First-principles data

* H-covered Ge(100)-p(2×1) with all dimers doubly occupied (one H per dimer Ge), Sn atom (in C6H18N3Sn; bonded to 3 N, and to Ge of the surface) of the adsorbed product of the step Ge-H* + Sn(NMe2)4 → Ge-Sn(NMe2)3* + HNMe2, coverage 0.78 per nm²: r²SCAN ΔSCF on r²SCAN+rVV10 geometries (remark: not checked against measurements; the product may have lower forms) core-level Sn 3d5/2 binding-energy shift relative to Sn bonded to 4 N in gaseous Sn(NMe2)4 -1.35 eV, initial-state part of the Sn 3d5/2 shift (relative to Sn bonded to 4 N in gaseous Sn(NMe2)4) 0.33 eV, final-state (screening) part of the Sn 3d5/2 shift (relative to Sn bonded to 4 N in gaseous Sn(NMe2)4) -1.68 eV